Calculated properties

TiRhSi in Pnma / r2SCAN / interband ε_2 averaged over 800–2500 nm: 30
Ca2Au2Al6Si3 in I4mm / r2SCAN / interband ε_2 averaged over 800–2500 nm: 32
Tb3Au3Ga8 in Immm / r2SCAN / interband ε_2 averaged over 800–2500 nm: 43
Zr12CuAl3 in P4/mmm / r2SCAN / interband ε_2 averaged over 800–2500 nm: 52
Ta2Cr3Ga in R-3m / r2SCAN / interband ε_2 averaged over 800–2500 nm: 48
Pd7ZnAs2 in I4/mmm / r2SCAN / interband ε_2 averaged over 800–2500 nm: 35
Ta3Mn2Rh in P4/mmm / r2SCAN / interband ε_2 averaged over 800–2500 nm: 41
Sc5Zn2Ga5 in Immm / r2SCAN / interband ε_2 averaged over 800–2500 nm: 31
Mg2AgZn3 in Fmmm / r2SCAN / interband ε_2 averaged over 800–2500 nm: 48
BaIrSn5 in P4/mmm / r2SCAN / interband ε_2 averaged over 800–2500 nm: 45
CaNi2Al3 in Cmcm / r2SCAN / interband ε_2 averaged over 800–2500 nm: 31
ScZrNiSi2 in C2/m / r2SCAN / interband ε_2 averaged over 800–2500 nm: 29
TaVRh in Amm2 / r2SCAN / interband ε_2 averaged over 800–2500 nm: 59
AgCu2TeSe4 in I-42m / r2SCAN+rVV10 / interband ε_2 averaged over 800–2500 nm: 12
In3Te4 in C2/m / r2SCAN+rVV10 / interband ε_2 averaged over 800–2500 nm: 9.8
Sc2Pd5Zn in Pbam / r2SCAN / interband ε_2 averaged over 800–2500 nm: 29
ZrCr2 in I41/amd / r2SCAN / interband ε_2 averaged over 800–2500 nm: 43
YMgZn in P63/mmc / r2SCAN / interband ε_2 averaged over 800–2500 nm: 16
NiAs-type chromium antimonide / r2SCAN / interband ε_2 averaged over 800–2500 nm: 21
Ca3Cu2Ge3 in Cmcm / r2SCAN / interband ε_2 averaged over 800–2500 nm: 15
TaRuIrPt in Pmmm / r2SCAN / interband ε_2 averaged over 800–2500 nm: 24
WMnCoIr in Pmmm / r2SCAN / interband ε_2 averaged over 800–2500 nm: 38
HfGa2 in Imma / r2SCAN / interband ε_2 averaged over 800–2500 nm: 40
NbPd2Au in Pm / r2SCAN / interband ε_2 averaged over 800–2500 nm: 26
Au6Al2Sn in C2/m / r2SCAN / interband ε_2 averaged over 800–2500 nm: 51
CaY3Ag4 in P4/mmm / r2SCAN / interband ε_2 averaged over 800–2500 nm: 24
Y2MgGa2 in P4/mbm / r2SCAN / interband ε_2 averaged over 800–2500 nm: 33
Zr5RhZn4 in P4/mmm / r2SCAN / interband ε_2 averaged over 800–2500 nm: 37
La2Pt5Zn3 in Ibam / r2SCAN / interband ε_2 averaged over 800–2500 nm: 41
Ca4Pt2AgAu in R-3m / r2SCAN / interband ε_2 averaged over 800–2500 nm: 15
LaRuZnGa2 in P4/mmm / r2SCAN / interband ε_2 averaged over 800–2500 nm: 13
Ta4Ru5Ga in P4/mmm / r2SCAN / interband ε_2 averaged over 800–2500 nm: 38